First-principles data

LaYN<sub>2</sub> [No. 33], (120) surface plane by r2SCAN -> surface energy γ 1.08 J/m2
CdIn2GeN4 [I-42m], (110) surface by r2SCAN -> surface energy γ 1.59 J/m2
GdCd7Zn8GeTe7Se8 [R3m], (01-18) surface by r²SCAN+rVV10 -> surface energy γ 0.49 J/m2
GaSi3C3N [R3m], (0001) surface by r2SCAN (remark: may be polar) -> surface energy γ 3.53 J/m2
CsAgZrS<sub>3</sub> [No. 11], (110) surface plane by r2SCAN -> surface energy γ 0.36 J/m2
RhPd<sub>5</sub> [No. 164], (01-13) surface plane by r2SCAN -> surface energy γ 1.70 J/m2
BiCu<sub>16</sub>Hg<sub>8</sub>Si<sub>7</sub>Te<sub>31</sub>I [No. 8], (100) surface plane by r2SCAN (remark: may be polar) -> surface energy γ 0.34 J/m2
Sr3Cd2As2Se2 [Pnnm], (110) surface by r²SCAN+rVV10 -> surface energy γ 0.61 J/m2
Sc3ZrN4 [I4/mmm], (100) surface by r2SCAN -> surface energy γ 1.45 J/m2
ordered Zr<sub>2</sub>W<sub>1.5</sub>Mo<sub>1.5</sub>Re [No. 166], (0001) surface plane by r2SCAN -> surface energy γ 3.01 J/m2
BaLaAlO<sub>4</sub> [No. 19], (012) surface plane by r2SCAN -> surface energy γ 1.15 J/m2
ThRu<sub>2</sub>P<sub>2</sub> [No. 154], (10-10) surface plane by r2SCAN (remark: may be polar) -> surface energy γ 1.83 J/m2
BaAuSi [No. 198], (110) surface plane by r2SCAN -> surface energy γ 0.69 J/m2
LiPb<sub>3</sub>SiSe<sub>4</sub>Br<sub>3</sub> [No. 156], (10-10) surface plane by r2SCAN -> surface energy γ 0.14 J/m2
TaNiPd4Au4 [Amm2], (001) surface, no spin by r2SCAN -> surface energy γ 0.86 J/m2
La<sub>2</sub>Pd<sub>6</sub>Si [No. 71], (101) surface plane by r2SCAN -> surface energy γ 1.11 J/m2
NiBe<sub>3</sub> [No. 139], (213) surface plane, no spin by r2SCAN -> surface energy γ 2.44 J/m2
Zr<sub>26</sub>N<sub>27</sub> [No. 225], (100) surface plane by r2SCAN -> surface energy γ 1.46 J/m2
Nb3Rh11Cu4 [Cmmm], (010) surface by r2SCAN -> surface energy γ 1.83 J/m2
Na<sub>6</sub>LiAl<sub>3</sub>Ge<sub>2</sub>O<sub>12</sub> [No. 7], (100) surface plane by r2SCAN (remark: may be polar) -> surface energy γ 1.92 J/m2
Zr<sub>3</sub>AlGe<sub>2</sub>Si<sub>3</sub> [No. 63], (133) surface plane by r2SCAN -> surface energy γ 1.59 J/m2
YAgS<sub>2</sub> [No. 62], (100) surface plane by r2SCAN -> surface energy γ 0.56 J/m2
Rh<sub>3</sub>CuGa<sub>6</sub> [No. 156], (01-13) surface plane by r2SCAN -> surface energy γ 1.28 J/m2
Rb5Gd2Sc3O10 [Cmcm], (312) surface by r²SCAN+rVV10 -> surface energy γ 0.95 J/m2